(110)-oriented GaMgNi2 surface (P4/mmm), t_film = 6.2 Å by LDA (remark: doubtful) -> N(E) within ~0.2 eV of EF 0.723 states/eV per atom
Ba5MgSr4 (P4/mmm) by HISS -> N(E) within ~0.2 eV of EF 1.002 states/eV per atom
(001)-oriented CoCr2 surface (I4/mmm), t_film = 11.1 Å by HSE06 -> N(E) within ~0.2 eV of EF 0.463 states/eV per atom
(100)-oriented AuSb2Sn4 surface (C2/m), t_film = 11.9 Å by r2SCAN (remark: doubtful) -> N(E) within ~0.2 eV of EF 0.392 states/eV per atom